First-principles data

tetragonal SnSiGe$_{2}$ (space group P-4m2, no. 115) by PET-OMat-S (machine-learned potential) -> mixing enthalpy with respect to F-43m SiGe and F-43m SnGe 47.76 meV atom⁻¹
SnSi3Ge4 (space group P-43m) by PW91 -> mixing enthalpy with respect to F-43m SiGe and F-43m SnGe 38.66 meV atom⁻¹
cubic Sn$_{3}$SiGe$_{4}$ (space group P-43m, no. 215) by LDA+SOC (remark: doubtful: it includes the strain energy of another functional's geometry) -> mixing enthalpy with respect to F-43m SiGe and F-43m SnGe 27.71 meV atom⁻¹